Simulation summary

film of rhombohedral IrF3(0001) on rhombohedral Al2O3(0001) by r2SCAN+rVV10 with HSE06 band edges => valence offset (film less substrate) 0.890 eV, conduction offset (film less substrate) -4.08 eV
film of cubic NaF(100) on HfO2(010) [Pbca] by r2SCAN+rVV10 with HSE06 band edges => valence offset (film less substrate) -2.53 eV, conduction offset (film less substrate) 0.297 eV
Ibam SiS2(010) on Fd-3m Ge(100) by r2SCAN+rVV10 with HSE06 band edges => valence offset (film less substrate) -2.76 eV, conduction offset (film less substrate) 0.443 eV
film of orthorhombic RuP2(101) on anti-bixbyite Mg3P2(100) by r2SCAN+rVV10 with HSE06 band edges => valence offset (film less substrate) 0.669 eV, conduction offset (film less substrate) -0.516 eV